crystal  system  theory  remark  electronic energy of the octet relative to the sextet [eV]
gaseous Mo(PH3)⁻  sextet, anion of: (phosphine)molybdenum  PBE0-D3(BJ)//ωB97X-D3(BJ)  the ion is at best metastable  0.25